Q: What does r²SCAN+U give for eight-layer shifted hexagonal perovskite Ba₈CoNb₆O₂₄?
A: The effective mass of electrons in the (001) plane is 1.2 m₀.

Task: estimate the r²SCAN+U+rVV10 result for trigonal K₃HgMn₂Cl₉ (P3̄m1).
Answer: effective mass of electrons in the (001) plane 0.36 m₀ and conduction-band effective mass along c 0.49 m₀

Q: What does r²SCAN+U give for BaNiRu2O8 (C2/m)?
A: The effective electron mass in the b direction is 2.1 m₀ and the electron m* (∥ a) is 3.6 m₀.

Q: What does r²SCAN+rVV10 give for monoclinic C₉H₁₀ClNO₃ (Cc)?
A: The effective electron mass in the b direction is 1.5 m₀, the electron mass 12° off the [101] direction is 2.0 m₀ and the electron mass 7° off the [101̄] direction is 16 m₀.

Task: estimate the r²SCAN+rVV10 result for monoclinic C₇H₁₀N₂ (P2₁/c).
Answer: effective electron mass in the b direction 2.3 m₀, electron mass 28° off the [101] direction 5.2 m₀ and electron mass 5° off the [101̄] direction 6.8 m₀

Task: estimate the r²SCAN+rVV10 result for tetragonal Rb₂PaBr₂Cl₄ (I4/mmm).
Answer: effective mass of electrons in the (001) plane 11 m₀ and conduction-band effective mass along c 5.2 m₀

Q: What does r²SCAN+rVV10 give for DyErO2Br2 (P4mm)?
A: The effective mass of electrons in the (001) plane is 0.45 m₀ and the conduction-band effective mass along c is 1.1 m₀.

Q: What does r2SCAN meta-GGA give for monoclinic Na₂ScPuS₄ (P2/m)?
A: The effective electron mass in the b direction is 5.1 m₀ and the electron mass 2° off the a-axis is 7.8 m₀.

Q: What does r2SCAN meta-GGA give for orthorhombic PdSiS (Pca2₁)?
A: The conduction-band effective mass along c is 0.19 m₀, the electron m* (∥ a) is 0.19 m₀ and the effective electron mass in the b direction is 0.28 m₀.

Task: estimate the r2SCAN meta-GGA result for K3U2NpO9 (P-3m1).
Answer: effective mass of electrons in the (001) plane 20 m₀ and conduction-band effective mass along c 26 m₀

Q: What does r²SCAN+rVV10 give for trigonal CsKCd₂Sb₂ (P3̄m1)?
A: The effective mass of electrons in the (001) plane is 0.040 m₀ and the conduction-band effective mass along c is 1.2 m₀.

Task: estimate the r²SCAN+U result for triclinic CoMn₂(PO₄)₃ (P1̄).
Answer: electron mass 4° off the [11̄0] direction 0.84 m₀ and electron mass 3° off the [110] direction 0.95 m₀

Q: What does r²SCAN+rVV10 give for monoclinic Rb₂BiHBr₆ (Cm)?
A: The effective mass of electrons at an angle of 6° to the crystallographic c axis is 0.38 m₀, the effective electron mass in the b direction is 3.4 m₀ and the conduction-band effective mass 6° off the bc-plane normal is 4.3 m₀.

Q: What does r2SCAN meta-GGA give for rhombohedral MgAl₂O₄ (R3m)?
A: The effective mass of electrons in the (001) plane is 0.42 m₀ and the conduction-band effective mass along c is 0.57 m₀.

Q: What does r²SCAN+rVV10 give for Tl3BiCl6 (P42/m)?
A: The effective mass of electrons in the (001) plane is 0.75 m₀ and the conduction-band effective mass along c is 0.35 m₀.

Task: estimate the r²SCAN+rVV10 result for Sr2SeS (P4/nmm).
Answer: effective mass of electrons in the (001) plane 0.40 m₀ and conduction-band effective mass along c 0.43 m₀